Calculated properties

crystal; system; method; remark; result
surface formed when 3.1 Cl atoms per nm² are added to clean Ge(100) with p(2×2) dimer buckling; recoil ejection of Cl from the surface, outermost Cl atom with 1 Cl-Ge bond to the surface, 4.041 eV recoil along the outward surface normal, 1.28 nm² cell, 0 K, single trajectory; r2SCAN molecular dynamics; -; "m(Cl) within the atomic spheres at t = 13.14 fs 0.00 μ_B; m(Cl) within the atomic spheres at t = 25 fs 0.00 μ_B; m(Cl) within the atomic spheres at t = 42.73 fs 0.00 μ_B; m(Cl) within the atomic spheres at t = 65.66 fs 0.41 μ_B; m(Cl) within the atomic spheres at t = 92.35 fs 0.45 μ_B"
bare Si(100) p(2×2) surface with tilted dimers; Ti atom (bonded to 4 I, and to Si of the surface) of intact adsorbed TiI4, adsorbate coverage of 0.85 per nm²; r2SCAN on r2SCAN+rVV10 geometries; at best metastable, as a reacted form is lower; "Bader charge on Ti in the ground state 1.45 e; Ti local magnetic moment (spin part, ground state) -0.93 μ_B"